Calculated properties

monoclinic ZrO2 in P21/c, Mg on Zr's site next to Y on Zr's site, in its lowest form at each charge
functional: hybrid DFT (HSE06)
remark: not checked against measurements
relaxation volume at charge -1, Fermi level at the top of the valence band: 4.8 Å^3
trace of the relaxation volume tensor for q = -1, E_F at the CBM: 5.4 Å^3
strain derivative of the defect formation energy, dE_f/dε, for biaxial tension in the (001) plane, q = -1, E_F at the VBM: -145 meV/%
dE^f/dε under [100] uniaxial tension, charge state -1, E_F = E_V: -124 meV/%

RhSi in #62, substitutional Hf on the Rh site
functional: PBEsol on r2SCAN geometries
remark: not checked against measurements; may not be converged with the cell's size
defect formation energy of dissolved Hf, chemical potentials fixed by bulk Hf and bulk Rh: 1.61 eV

a Si dangling bond (backed by three Si) near the interface of HfSiO4 on Si(001), 0.6 Å into the Si from interface 1, the upper (001) face of Si against HfSiO4, total charge +1, reaction: Si-H → bare Si + H in a nearby bond
functional: HISS
remark: one path at one site in one model; the same calculation in HSE06 missed its lab check
back-reaction barrier, E_b,rev: 1.09 eV

antipolar Pbca Hf₀.₅Zr₀.₅O₂ co-doped with 12.5% Y on the cation sublattice and 6.25% F on the anion sublattice, relaxed lattice parameters and positions (zero stress), one Hf₁₄Zr₁₄Y₄O₆₀F₄ SQS, no configurational averaging
functional: DFT (r2SCAN)
remark: not checked against measurements
shortest axis of the pseudocubic unit cell: 5.071 Å
intermediate pseudo-cubic cell parameter: 5.135 Å
longest pseudocubic lattice constant: 5.278 Å

freestanding Hf₀.₅Zr₀.₅O₂ membrane with (001) faces and 6 cation layers, derived from the polar oIII polymorph (Pca2_1), polar axis c, Hf and Zr in alternate planes, 1×2 cell, with 2 × (OH⁻ added on the positive face and H⁺ added on the negative face), doped with 1 La for Hf and 1 interstitial H per 53 Å² cell, dopants in the outermost cation layer at the polarization's negative face
functional: r2SCAN+rVV10
remark: not checked against measurements
mean bond-vector displacement upon doping in cation plane 1, counted from the positive polarization face: 0.00 Å
mean bond-vector displacement upon doping in cation plane 2, counted from the positive polarization face: 0.01 Å
mean bond-vector displacement upon doping in cation plane 3, counted from the positive polarization face: 0.02 Å
mean bond-vector displacement upon doping in cation plane 4, counted from the positive polarization face: 0.05 Å
mean bond-vector displacement upon doping in cation plane 5, counted from the positive polarization face: 0.17 Å
mean bond-vector displacement upon doping in cation plane 6, counted from the positive polarization face: 0.31 Å

splitting of Ru(CH₃)Cl₃* into RuCl₃* + CH₃* on the mixed aluminum/ruthenium-terminated RuAl(110) surface
functional: harmonic transition-state theory on rev-vdW-DF2
remark: this method missed its lab check on barriers
base-10 logarithm of the forward reaction rate constant in s⁻¹ at 200 °C: 6.2
base-10 logarithm of the forward reaction rate constant in s⁻¹ at 300 °C: 7.4
base-10 logarithm of the forward reaction rate constant in s⁻¹ at 400 °C: 8.3
log10(k_rev/s⁻¹) at 300 °C, per site at unit coverages: 10.4

GaN in #216, tensile loading in the [111] direction, uniaxial stress state
functional: DFT (r2SCAN)
tensile Cauchy stress σ at a strain of 1%: 3.79 GPa
tensile Cauchy stress σ at a strain of 2.5%: 9.26 GPa
tensile Cauchy stress σ at a strain of 5%: 17.8 GPa
tensile Cauchy stress σ at a strain of 7.5%: 25.3 GPa
tensile Cauchy stress σ at a strain of 10%: 31.1 GPa
tensile Cauchy stress σ at a strain of 12.5%: 34.4 GPa

Ru diffusion along the Cu(111)/β-Si₃N₄(0001) coincidence interface, periodic interface cell with 9:1 surface cells, 0° between the lattices, Si₃N₄ strain -0.3% × -0.3%
functional: RPBE
remark: the same calculation in r2SCAN missed its lab check; an idealized interface; may depend on the cell's width
activation energy in the easiest direction minus the bulk value: -0.03 eV
effective boundary activation energy with segregation, Q_gb + E_seg, minus the bulk activation energy (lowest-Q direction): -0.41 eV

amorphous indium-zinc oxide (2:1 In:Zn), In atom (bonded to 5 O; 3.16 Å from the defect) at interstitial H (charge -1; as H on metal; nearest metals In at 1.8 Å, In at 1.8 Å, In at 3.2 Å, In at 3.5 Å and In at 3.6 Å)
functional: DFT (r2SCAN)
remark: such values missed their lab check, which had only other elements; a learned potential made the glass; usually not the lowest form at this charge; includes a lasting rearrangement of the glass
C_Q(¹¹⁵In): -213 MHz
electric-field-gradient (EFG) asymmetry η: 0.65

Cu in #225, interstitial H paired with Ni substituting for Cu, cell with 108 lattice sites, defect–defect distance 3.14 Å, 3 bridging host atoms, H 6-fold coordinated to Cu
functional: DFT (r2SCAN)
change in relaxation volume upon pair formation: 0.0 Å^3
max. displacement of a matrix atom: 0.04 Å
Bader charge on Ni: -0.07 e
minimum Ni-Cu distance: 2.50 Å
offset Δr(Ni) from the lattice site: 0.03 Å
Bader charge on H: -0.28 e

β-Ga₂O₃ in #12, Cl-Zn pair (Cl_{O}–Zn_{Ga}), lowest formation energy configuration for each q
functional: DD-r2SCAN
remark: not checked against measurements
charge-state transition level (+1/0) referenced to the VBM: 1.20 eV
pressure derivative of the (+1/0) level position above the valence-band maximum: -12 meV/GPa
d[E_C − ε(+1/0)]/dP: 57 meV/GPa

amorphous ZrF4, reaction Zr(acac)2* + F* + Hacac(g) → Zr(acac)3* + HF(g) at a top Zr atom (originally bonded to 6 F), 1.39 nm² cell
functional: r2SCAN+rVV10
remark: not checked against measurements; a state may be metastable; crowded by its periodic images; one site of one small amorphous model
reaction energy of the ligand uptake step: 0.78 eV

gaseous MoO2Cl2(NMe3), name: dichlorodioxo(trimethylamine)molybdenum
functional: G0W0@ωB97X-D3(BJ)//ωB97X-D3(BJ)
remark: not checked against measurements
electron binding energy of occupied level 7, numbered downward from the highest with degenerate levels taken together: 13.0 eV
electron binding energy of occupied level 8, numbered downward from the highest with degenerate levels taken together: 13.7 eV
electron binding energy of occupied level 9, numbered downward from the highest with degenerate levels taken together: 13.8 eV
electron binding energy of occupied level 10, numbered downward from the highest with degenerate levels taken together: 14.0 eV
electron binding energy of occupied level 11, numbered downward from the highest with degenerate levels taken together: 14.3 eV
electron binding energy of occupied level 12, numbered downward from the highest with degenerate levels taken together: 14.8 eV

diffusion of the Ti vacancy along the Σ5 (001) twist grain boundary in rock-salt TiN
functional: DFT-PBEsol
remark: not checked against measurements
defect formation energy at the boundary minus that of the same defect in bulk TiN: -0.89 eV

zinc-blende GaAs, O-Zn pair (O_{As}–Zn_{Ga}), charge 0, C3v symmetry, local vibrational mode: the highest of 2, 2-fold degenerate
functional: HSE06 at r2SCAN's lattice
harmonic vibrational frequency (64-site supercell, single k-point): 397 cm-1

Rh(111) with no preadsorbed species, band of the Mo-F stretch of F bonded to Mo and Rh (mixed with the skeletal bend at Rh bonded to F and 9 Rh; the lower in wavenumber of 2 such; one mode per cell) at the reacting site after the step MoF6 → MoF5* + F*, simulation cell of 1.0 nm²
functional: rev-vdW-DF2
remark: such values missed their lab check in r2SCAN+rVV10; the product may have lower forms
harm. freq.: 376 cm-1